DFT (r2SCAN) run on zirconium nickel silicide Zr3NiSi3 (#63) finished: average energy of a set of vacancies = 2.47 eV